Crystal, Space group, Theory, Theoretical band gap [eV], observed
Ti11Zr2Hf2Cs8GeO35Te, P1, HSE, 3.84, -
TcSnBi14As8S12, P3m1, r²SCAN, 0.70, -
CsAg2PaTe2S2, C2/m, HSE, 0.93, -
AlAg2Zr2, I4/mmm, r²SCAN, 0.00, -
Ti2CrFeAc2Ba2O12, I-42d, HSE, 3.21, -
BiYO4, Pbcm, HSE06+D3, 2.61, -
Mg2Li4SiSe2, P-3m1, HSE, 1.02, -
beta-AlLi5O4, -, DD-RSH-CAM, 9.30, -
CrVO4-type AlPO4, -, r²SCAN, 6.14, AlPO4 (phase not stated): optical gap = 8.1 eV
Ge2TeSe, R3m, r²SCAN+rVV10, 0.23, -
LaC9, P-3m1, r²SCAN+D4, 0.00, -
CdMg2P2, I-42d, HSE06 with spin-orbit coupling, 1.98, -
Sr32Ge8N31H, P1, r²SCANh, 1.46, -
HgCu8Ba7Si16O48, C2, HSE, 3.63, -
Au2KRb4Br3, P4/mmm, HSE, 0.78, -
CaPd2Zn4, P42/mnm, r²SCAN, 0.00, -